When the reaction Al* + 3 F* + SiBr4(g) → Al vacancy + AlF2Br(g) + SiFBr3(g) at a top Al atom (originally bonded to 5 F) on α-AlF3(01-12) at its fivefold-coordinated site (lateral cell area of 1.92 nm²) is calculated with HSE06-D3(BJ)//r2SCAN+rVV10 (remark: r2SCAN+rVV10 missed its lab check on which materials etch), the overall ΔE per removed atom is 4.97 eV.